Computed values

| Crystal | Symmetry | Method | Remark | Bulk modulus B [GPa] |
|---|---|---|---|---|
| YZn3Cu2 | Cmmm | PET-OMat-S (machine-learned potential) | - | 88 |
| Y2ZnGeN4 | I-4 | PET-OMAD-S (machine-learned potential) | - | 136 |
| Fe2PtPd | P4/mmm | EAM (force field) | - | 194 |
| NbTiSi | P-62m | DFT-PBEsol | - | 181 |
| Li2MgZn | Fm-3m | HSE12s | - | 29 |
| Zr4InSiC2 | P-6m2 | SevenNet-0 (machine-learned potential) | - | 134 |
| Zn2SnSiN4 | I-4 | DFT (LDA) | - | 186 |
| TaTiRu3 | Cmcm | PET-MAD-S 1.6 (machine-learned potential) | - | 195 |
| Co4Al4SiGe3 | I4mm | SevenNet-l3i5 (machine-learned potential) | - | 129 |
| LaPd4Zn | F-43m | DFT-PBEsol | - | 135 |
| Zr2AuZn | Cmmm | DFT-HSE06 | - | 120 |
| Ba3In2As2P2 | C2 | DFT-PBEsol | - | 42 |
| RuPd3Al4 | Im-3m | DFT-PBEsol | - | 185 |
| VWIrNi | Pmmm | DFT-HSE06 | - | 301 |
| BaSr3S4 | Cmmm | DFT-PBEsol | - | 51 |
| Sc3AlN | Pm-3m | DFT-r2SCAN | - | 116 |
| LiBeAs | P63/mmc | PET-OMat-S (machine-learned potential) | - | 50 |
| RbLi2As | R-3m | MACE-MPA-0 (machine-learned potential) | - | 21 |
| Zn4STe3 | I-42m | Stillinger-Weber (force field) | - | 77 |
| BaSr8As6 | R-3 | DFT-PBEsol | - | 34 |
| Cs3RbAu2AsP | Pm | DFT-PBEsol | - | 19 |
| CdSbI | P21/m | optB88-vdW | doubtful: the cell is unstable against strain in DFT | 18 |
| Ba2SbAsO7 | Imma | DFT-PBEsol | - | 136 |
| Ti2SiO6 | C2 | DFT-PBEsol | - | 20 |